Calculated properties

Ag1 Ca2 In3 [Pmm2] by DFT (r2SCAN) => resistivity × MFP, worst axis 34.4 ×10⁻¹⁶ Ω m²
Ca1 Ge2 Ni1 Ru1 [I-4m2] by DFT (r2SCAN) => electric field gradient V_zz at Ca -1.83 ×10²¹ V/m², Ca quadrupolar asymmetry parameter η_Q 0.00, magnitude of the Ca quadrupole coupling constant 1.81 MHz, highest nuclear quadrupole resonance frequency of calcium 0.387 MHz, electric field gradient V_zz at Ni -0.84 ×10²¹ V/m², Ni quadrupolar asymmetry parameter η_Q 0.00
Hf1 Ru1 Sn1 [P-62m] by DFT (r2SCAN) => ε′(633 nm) 20, Im(ε) at 633 nm 18
Gd2 O6 W1 [P2/c] by DFT (r2SCAN) => total magnetic moment per atom 0.00 μB/atom
C13H10BrN3O2 [P-1] by r²SCAN+rVV10 => electric field gradient V_zz at Br 73.5 ×10²¹ V/m², Br quadrupolar asymmetry parameter η_Q 0.11, magnitude of the Br quadrupole coupling constant 549 MHz, highest nuclear quadrupole resonance frequency of bromine 275 MHz
C14H10CuO4 [P21/c] by r²SCAN+rVV10 => opposite-spin valence band edge below the VBM 0.10 eV, opposite-spin conduction band edge above the CBM 0.57 eV
Ag1 In1 La1 Pd1 [R3m] by DFT (r2SCAN) => La 5d electron count per atom (filled states) 2.1, centroid of the occupied La 5d PDOS (E_F = 0) -2.23 eV, La 4f electron count per atom (filled states) 0.2, centroid of the occupied La 4f PDOS (E_F = 0) -2.04 eV, Pd 4d electron count per atom (filled states) 9.3, centroid of the occupied Pd 4d PDOS (E_F = 0) -3.00 eV
Ag3 La4 Pt1 [Pmm2] by DFT (r2SCAN) => Ag 4d electron count per atom (filled states) 9.7, centroid of the occupied Ag 4d PDOS (E_F = 0) -5.31 eV
Al1 Cu1 Ir1 Sc1 [F-43m] by DFT (r2SCAN) => unscreened Drude plasma frequency ħω_p 5.60 eV, energy of the lowest plasmon mode 15.78 eV, plasmonic FOM (−Re ε/Im ε) at 633 nm 0.30, total solar absorptance of an opaque surface 43 %, T_vis of a 10 nm film 44 %, avg. Im ε_inter for λ from 800 to 2500 nm 27
Y3CoIn [P-1] by DFT (r2SCAN) => magnitude of the In quadrupole coupling constant 184 MHz, highest nuclear quadrupole resonance frequency of indium 29.0 MHz
Ag1 Mg6 Zn2 [P-3m1] by DFT (r2SCAN) => interband ε_2 at 0.5 eV 90, interband ε_2 at 0.75 eV 56, interband ε_2 at 1 eV 96, interband ε_2 at 1.25 eV 63, interband ε_2 at 1.5 eV 33, interband ε_2 at 2 eV 18
Cs2ZrI6 [Fm-3m] by r²SCAN+rVV10 => formation energy -1.47 eV/atom
Pb2 S4 Sn1 [Cmmm] by r²SCAN+rVV10 => energy separation ΔE to the next valence band 1.45 eV
C8H24FeGe4N2S10 [I-4] by r²SCAN+rVV10 => Pugh ratio (K/G) 1.95, longitudinal sound velocity 3.83 km/s, transverse wave speed c_T 2.12 km/s, Debye velocity 2.36 km/s, Θ_D 301 K, minimum lattice thermal conductivity 0.82 W/(m·K)
B8 Cu1 Dy2 O16 [P2_1/c] by r²SCAN+U => mean Dy Bader volume 13.1 Å³, mean Cu Bader volume 9.2 Å³, mean B Bader volume 1.4 Å³, mean O Bader volume 13.6 Å³
CaGeTe2 [Pm] by r²SCAN+rVV10 => Te 5p-band center vs. VBM (occupied states) -2.28 eV